## third first-order saddle point in the H2O2-driven aqueous oxidation of the Ge-Si bond of the SiGe cluster model Ge(SiH3)(OH)2-SiH3, no further explicit waters, etchant at 1 mol/L, multistep oxidation; at this point: Ge-Si breaks
ωB97M-V/SMD//B3LYP-D4 results
Ge–Si(leaving group) Wiberg bond index: 0.68
IAO atomic charge at the Ge centre: 0.69 e
IAO-derived partial atomic charge on the Si being displaced: 0.71 e

## the second intermediate in the aqueous oxidation of the Ge-Si bond of Ge(SiH3)2(OH)-SiH3 (a cluster model of SiGe) by H2O2 with F⁻, 3 further explicit waters, etchant at 1 mol/L, its parts already together, multistep oxidation; at this point: with the bond broken and nothing in its place
ωB97M-V/SMD//B3LYP-D4 results
Ge–Si(leaving group) Wiberg bond index: 0.25
IAO atomic charge at the Ge centre: -0.03 e
IAO-derived partial atomic charge on the Si being displaced: 1.00 e